Calculated properties

The reaction MoF6 → MoF4* + F* + F* at a full inhibitor layer of butanal (bound by butanal → C4H7O* + ½ H2; 5.9 per nm²) on bare Mo(110) surface (1.54 nm² cell) was studied in r2SCAN+rVV10 (remark: the inhibitors move aside, over an unknown barrier), where its reacting molybdenum–fluorine distance at the transition state, shortest of 3 equals 2.09 Å, its maximum reacting Mo-F separation at the transition state among 3 equals 3.27 Å and its d(Mo–Mo) of the reacting atoms at the TS equals 4.37 Å.